Calculated properties

brookite titania (No. 61), +0.75% uniaxial strain along [100]
functional: vdW-DF-cx
calculated direct band gap: 2.223 eV
measured: unstrained TiO2 (brookite, Pbca): band gap 3.0 eV

Hg2Zn3SSe4 (R3m)
functional: r²SCANh
calculated direct band gap: 0.828 eV